[PBE0-D3(BJ)//ωB97X-D3(BJ)] I-atom loss on electron ionization of gaseous SiFI3 (products: SiFI2⁺ + I + 2 e⁻) (remark: not checked against measurements): minimum energy thermochemically required for the reaction at 0 K = 10.60 eV
[PBE0-D3(BJ)//ωB97X-D3(BJ)] the gas-phase dissociative electron attachment e⁻ + RuBr4 → RuBr3 + Br⁻ (remark: not checked against measurements): minimum energy thermochemically required for the reaction at 0 K = -1.21 eV
[B2GP-PLYP-D3(BJ)//ωB97X-D3(BJ)] gas-phase dissociative electron attachment e⁻ + SiMe(CF3) → Si(CF3)⁻ + CH3 (remark: not checked against measurements): minimum energy thermochemically required for the reaction at 0 K = 1.37 eV
[r2SCAN-D4//ωB97X-D3(BJ)] gas-phase electron-impact dissociative ionization GeH2(CO) + e⁻ → GeH2⁺ (weakly bound complex) + CO + 2e⁻ (remark: not checked against measurements): minimum energy thermochemically required for the reaction at 0 K = 9.95 eV
[ωB97M-V//ωB97X-D3(BJ)] gas-phase dissociative electron attachment e⁻ + SnMeEt → SnMe + C2H5⁻ (remark: not checked against measurements): minimum energy thermochemically required for the reaction at 0 K = 2.40 eV
[CCSD(T)//ωB97X-D3(BJ)] reaction HfHCl2(g) + e⁻ → HfHCl(g) + Cl⁻(g) (remark: not checked against measurements): minimum energy thermochemically required for the reaction at 0 K = 1.78 eV
[ωB97M-V//ωB97X-D3(BJ)] gas-phase dissociative ionization e⁻ + ZrCl3(dmp) → ZrCl3⁺ + dmp + 2 e⁻, dmp: 3-dimethylaminopropyl (remark: not checked against measurements): minimum energy thermochemically required for the reaction at 0 K = 11.66 eV
[r2SCAN-D4//ωB97X-D3(BJ)] gas-phase dissociative ionization e⁻ + SnCl4(NHMe2) → SnCl3(NHMe2)⁺ + Cl + 2 e⁻ (remark: not checked against measurements): minimum energy thermochemically required for the reaction at 0 K = 10.12 eV
[r2SCAN-D4//ωB97X-D3(BJ)] electron-induced cleavage of a free Al(SH)3 molecule into neutral Al(SH)2, the SH⁺ fragment ion and 2 outgoing electrons (remark: not checked against measurements): minimum energy thermochemically required for the reaction at 0 K = 14.19 eV
[PBE0-D3(BJ)//ωB97X-D3(BJ)] the gas-phase dissociative ionization e⁻ + AlHEt2 → AlEt2⁺ + H + 2 e⁻ (remark: not checked against measurements): minimum energy thermochemically required for the reaction at 0 K = 9.46 eV
[ωB97M-V//ωB97X-D3(BJ)] dissociative electron ionisation of an isolated TaOCl3 molecule giving neutral TaCl3, O⁺ and 2 outgoing electrons (remark: not checked against measurements; a ground state's spin is unsure; spin-contaminated): minimum energy thermochemically required for the reaction at 0 K = 21.69 eV
[CCSD(T)//ωB97X-D3(BJ)] gas-phase dissociative electron attachment e⁻ + SbCl2(NMe2) → SbCl2 + NMe2⁻ (remark: not checked against measurements): minimum energy thermochemically required for the reaction at 0 K = 1.97 eV
[PBE0-D3(BJ)//ωB97X-D3(BJ)] gas-phase DEA reaction NH2Cl + e⁻ → NH2⁻ + Cl (remark: not checked against measurements): minimum energy thermochemically required for the reaction at 0 K = 2.02 eV
[r2SCAN-D4//ωB97X-D3(BJ)] gas-phase dissociative ionization e⁻ + Nb(NtBu)Cl3 → Nb(NtBu)Cl2⁺ + Cl + 2 e⁻ (remark: not checked against measurements): minimum energy thermochemically required for the reaction at 0 K = 12.15 eV
[r2SCAN-D4//ωB97X-D3(BJ)] gas-phase dissociative ionization e⁻ + tBuOH → (CH3)2COH⁺ + CH3 + 2 e⁻, parent molecule: tert-butanol: minimum energy thermochemically required for the reaction at 0 K = 9.41 eV
[r2SCAN-D4//ωB97X-D3(BJ)] the gas-phase dissociative ionization e⁻ + SnMe2F → SnMeF⁺ + CH3 + 2 e⁻ (remark: not checked against measurements): minimum energy thermochemically required for the reaction at 0 K = 9.77 eV